Computed values

compound; space group; case; functional; dNN(Cl), bulk, q = +1 [Å]; Löwdin charge of Cl in the bulk, charge state +1 [e]
Ge; Fd-3m, cubic; Cl interstitial at the 90° Shockley partial dislocation, Burgers vector 1/6⟨112⟩, line along ⟨110⟩, glide plane (111), core structure: glide set, with the single-period reconstruction, one defect per 16.1 Å of line; DFT-r2SCAN; 2.27; -0.06